Computed values

* ZnCd₅Te₆ (P31m): r²SCAN (remark: doubtful) average high-frequency dielectric constant 7.395, directionally averaged long-wavelength refractive index 2.719
* BaCuAgO2 (C2/c): GGA-PBEsol average high-frequency dielectric constant 6.270, directionally averaged long-wavelength refractive index 2.504
* Cs₄I₃F (Pm3̄m): LDA average high-frequency dielectric constant 2.841, directionally averaged long-wavelength refractive index 1.686, birefringence (ne − no) 0.000
* Ga₂AlAs₂P (Cm): GGA-PBEsol (remark: doubtful) average high-frequency dielectric constant 10.97, directionally averaged long-wavelength refractive index 3.312
* RbScC2S6 (R-3): r2SCAN+D3(BJ)-ATM average high-frequency dielectric constant 4.757, directionally averaged long-wavelength refractive index 2.181
* ordered Ba₀.₇₅Ca₀.₂₅Se (P4/mmm): r2SCAN+D3(BJ) average high-frequency dielectric constant 4.847, directionally averaged long-wavelength refractive index 2.202, birefringence (ne − no) 0.002
* NaScPb2O6 (R3): SG4 (remark: doubtful) average high-frequency dielectric constant 6.253, directionally averaged long-wavelength refractive index 2.501
* Ca₂SrHf₂O₇ (I4/mmm): HLE16 average high-frequency dielectric constant 3.796, directionally averaged long-wavelength refractive index 1.948, birefringence (ne − no) 0.065